| Formula | Space group | Case | Functional | Remark | Result |
|---|---|---|---|---|---|
| Cs2TeCl4Br2 | I4/mmm, tetragonal | neutral Cs-site vacancy, 36-atom cell | vdW-DF-cx | doubtful: the moment doesn't fit the electron count, so bands are partly filled on this k-mesh | total spin moment per cell 0.648 μ_B; maximum spin magnetic moment on a single atom 0.033 μ_B |
| SiC2N4 | Pn-3m, cubic | Ge replacing N, 1 in 16 | r2SCAN | - | total spin moment per cell 1 μ_B |
| KCuSe | P63/mmc | P substituting for Se, 1 in 8 | r2SCAN | doubtful | total spin moment per cell 0.393 μ_B; maximum spin magnetic moment on a single atom 0.036 μ_B |
| Mn2YO6 | P-31m, trigonal | Zn replacing Mn, 1 in 6 | HSE06 | - | total spin moment per cell 10 μ_B; maximum spin magnetic moment on a single atom 2.645 μ_B |